Formula; Theory; Result
Ta(110) on CaF2(110) (fluorite structure); r²SCAN+rVV10 with HSE06 band edges; barrier height Φ_Bn 2.70 eV
Al(111)/NbRh3(111) interface; r²SCAN+rVV10; "separation work 4.92 J m-2; smallest cross-interface atomic separation 2.51 Å; Φ(Al) − Φ(NbRh3) -0.981 eV"